Calculated properties

r²SCAN run on tetragonal Ti2Ag3 [P4/nmm] finished: shear elastic modulus = 45.0 GPa, Young modulus = 121 GPa, Poisson's ratio = 0.34, ρ_calc = 8.24 g/cm3, bulk modulus = 124 GPa, universal anisotropy index A^U = 4.6
r²SCAN run on Rh3Zn2Al [Cmmm] finished: Rh 4d electron count per atom (filled states) = 8.6, occupied Rh 4d band center relative to the Fermi level = -2.26 eV, Zn 3d electron count per atom (filled states) = 10, occupied Zn 3d band center relative to the Fermi level = -6.84 eV, Al 3p electron count per atom (filled states) = 2.2, occupied Al 3p band center relative to the Fermi level = -3.88 eV
r²SCAN run on tetragonal NbBe12 [I4/mmm] finished: zz component of the Nb electric-field-gradient tensor in its principal axis system = -1.65 ×10²¹ V/m², electric field gradient asymmetry η at the niobium nucleus = 0.00, Nb quadrupolar coupling constant CQ (absolute value) = 12.7 MHz, highest zero-field quadrupole resonance frequency of the Nb nuclei = 2.12 MHz
r²SCAN+rVV10 run on tetragonal Sn4AsTe3 [P4/mmm], tin-119 Mössbauer spectra finished: ⟨δ⟩ relative to CaSnO3 or SnO2 = 3.19 mm/s
r²SCAN+U+rVV10 run on RbNaFe2I8 [P-3] finished: cell volume per atom = 40.4 Å³/atom
r²SCAN+rVV10 run on BaPdZnSb2 [P4/nmm] finished: orbital-resolved DOS at EF for Ba 5d (eV⁻¹ per Ba atom) = 0.15, orbital-resolved DOS at EF for Pd 4d (eV⁻¹ per Pd atom) = 0.27, orbital-resolved DOS at EF for Zn 3d (eV⁻¹ per Zn atom) = 0.005, orbital-resolved DOS at EF for Sb 5s (eV⁻¹ per Sb atom) = 0.037, orbital-resolved DOS at EF for Sb 5p (eV⁻¹ per Sb atom) = 0.31
r²SCAN run on matlockite-type PbBrF finished: shear elastic modulus = 17.1 GPa, Young modulus = 44.7 GPa, Poisson's ratio = 0.31, ρ_calc = 7.52 g/cm3, bulk modulus = 32.8 GPa, universal anisotropy index A^U = 1.9
r²SCAN+U run on tetragonal Mg6CrVO8 [P4/mmm] finished: magnetic moment = 0.06 μB per atom
r²SCAN run on VMnAs2 [Pnnm] finished: shear elastic modulus = 61.2 GPa, Young modulus = 146 GPa, Poisson's ratio = 0.20, ρ_calc = 6.25 g/cm3, bulk modulus = 79.6 GPa, universal anisotropy index A^U = 0.49
r²SCAN run on orthorhombic Y4CuAu3 [Pmm2] finished: reflectance (λ = 450 nm) = 43 %, reflectance (λ = 550 nm) = 61 %, reflectance (λ = 633 nm) = 63 %, reflectance (λ = 650 nm) = 64 %
r²SCAN run on tetragonal Pd4Ag3Sb [I4/mmm] finished: Sb 5p electron count per atom (filled states) = 3.3, occupied Sb 5p band center relative to the Fermi level = -4.52 eV
r²SCAN+U+rVV10 run on trigonal WO3N2H4 [P3221] finished: me* (∥ ab) = 24 mₑ, me* along c = 0.72 mₑ
r²SCAN run on tetragonal Sc2AlSnC [P4/mmm] finished: formation energy per atom = -0.60 eV per atom
r²SCAN run on LiZn2F5 [Cmcm] finished: mean atoms-in-molecules (AIM) basin volume for Li = 3.1 Å3, mean atoms-in-molecules (AIM) basin volume for Zn = 8.9 Å3, mean atoms-in-molecules (AIM) basin volume for F = 14.7 Å3
r²SCAN shifted to the HSE06 gap run on tetragonal AgGa5S8 [P-42m] finished: n(E ⊥ c) at 589 nm = 2.46, index of refraction along c at a wavelength of 589 nm = 2.52
r²SCAN+rVV10 run on rhombohedral La2IrTe [R-3m], iridium-193 Mössbauer spectra finished: isomer shift at Ir nuclei with respect to a metallic Ir absorber = 3.67 mm/s
r²SCAN run on tetragonal SnP (remark: metallic, and in good metals electrons carry most of the heat) finished: carrier thermal conductivity at 300 K according to the Wiedemann–Franz law = 86 W m-1 K-1, K/G = 1.57, speed of longitudinal sound waves = 4.70 km s⁻¹, S-wave velocity VS = 2.76 km s⁻¹, Debye sound velocity vD = 3.06 km s⁻¹, θ_Debye = 323 K, κ_min = 0.72 W m-1 K-1
r²SCAN run on rhombohedral Y5Sc3As8 [R-3m] finished: shear elastic modulus = 57.8 GPa, Young modulus = 141 GPa, Poisson's ratio = 0.22, ρ_calc = 5.29 g/cm3, bulk modulus = 84.4 GPa, universal anisotropy index A^U = 0.39
r²SCAN run on hexagonal MgS [P63mc] finished: dNN(Mg–S) = 2.45 angstrom
r²SCAN run on Mg14MnVO16 [Pmmm] finished: mean combined spin moment of each Mn atom and the polarization it induces = 4.91 μ_B, mean combined spin moment of each V atom and the polarization it induces = 2.92 μ_B
r²SCAN run on orthorhombic UCrC2 [Pnma] finished: formation energy per atom = -0.21 eV per atom
r²SCAN run on Y2PdAu [P21/m] finished: bulk modulus = 90 GPa
r²SCAN run on tetragonal Pd9Al2Sb [P4/mmm] finished: shear elastic modulus = 53.9 GPa, Young modulus = 147 GPa, Poisson's ratio = 0.36, ρ_calc = 10.4 g/cm3, bulk modulus = 175 GPa, universal anisotropy index A^U = 1.2
r²SCAN+rVV10 run on C6H4BCl3N2Se [C2/m] finished: energy above the convex hull = 269 meV/atom, E_coh = 4.83 eV per atom, ρ_calc = 2.09 g/cm3
r²SCAN run on tetragonal La2PdZn3Ge4 [P-4m2] finished: mean atoms-in-molecules (AIM) basin volume for La = 22.5 Å3, mean atoms-in-molecules (AIM) basin volume for Pd = 20.3 Å3, mean atoms-in-molecules (AIM) basin volume for Zn = 15.3 Å3, mean atoms-in-molecules (AIM) basin volume for Ge = 21.2 Å3
r²SCAN+rVV10 run on hexagonal Sr6IrSb2 [P-62m], iridium-193 Mössbauer spectra finished: isomer shift at Ir nuclei with respect to a metallic Ir absorber = 1.38 mm/s
r²SCAN+rVV10 run on Ba2ScGaTe5 [Cmc21] finished: energy offset between the first and second valence bands = 0.00 eV
r²SCAN+rVV10 run on C18H16O5S [P-1] finished: S 3p electron count per atom (filled states) = 2.7, occupied S 3p band center relative to the valence band maximum = -4.48 eV
r²SCAN run on rhombohedral Hf3Mn2Co7 [R-3m] finished: magnetic polarization J = 1.03 T, spin polarization at the Fermi level = -48 %
r²SCAN run on orthorhombic CaCuZn3 [Cmcm] finished: average Ca Bader charge = 1.41 e, average Cu Bader charge = -0.64 e, average Zn Bader charge = -0.25 e
r²SCAN+rVV10 run on tetragonal UNI [P4/nmm] finished: I 5p electron count per atom (filled states) = 5.1, occupied I 5p band center relative to the Fermi level = -3.66 eV
r²SCAN+U+rVV10 run on Mn(NH3)2I2 [C2/m] finished: average Mn Bader charge = 1.34 e, average N Bader charge = -1.22 e, average H Bader charge = 0.41 e, average I Bader charge = -0.69 e